Compound, Space group, Functional, Remark, ΔE_mix vs. P2/m FeAsP and P2/m FeAsSb [meV/atom]
monoclinic Fe₂As₂SbP, C2/m, SCAN, doubtful: it includes the strain energy of another functional's geometry, -10.58